Computed values

Ga₂ISr₂ (P6₃/mmc, no. 194) / r2SCAN+rVV10 / ΔEf: -1.04 eV per atom